Simulation summary

## InMn3F9 (space group #8)
r²SCAN+U results
energy of formation: -2.8 eV/atom

## AlNiSb (space group #164)
r²SCAN+rVV10 results
energy of formation: -0.4 eV/atom

## BeZnMgS3 (space group #31)
r²SCAN+rVV10 results
energy of formation: -1.2 eV/atom

## Ir2BaO5 (space group #2)
r2SCAN meta-GGA results
energy of formation: -1.4 eV/atom

## Y2Pt3Si (space group Pc)
r2SCAN meta-GGA results
energy of formation: -1.2 eV/atom

## HfCrTe4 (space group #10)
r²SCAN+rVV10 results
energy of formation: -0.7 eV/atom

## Ru6Si (space group Cmcm)
r2SCAN meta-GGA results
energy of formation: 0.0 eV/atom

## InGeSb (space group #144)
r²SCAN+rVV10 results
energy of formation: 0.0 eV/atom

## MgLaAsS4 (space group #5)
r²SCAN+rVV10 results
energy of formation: -1.4 eV/atom

## Zn2Ca3O5 (space group #31)
r2SCAN meta-GGA results
energy of formation: -2.5 eV/atom

## WVB (space group #62)
r2SCAN meta-GGA results
energy of formation: -0.5 eV/atom

## Cu2Mg2O3 (space group P4/mmm)
r2SCAN meta-GGA results
energy of formation: -1.7 eV/atom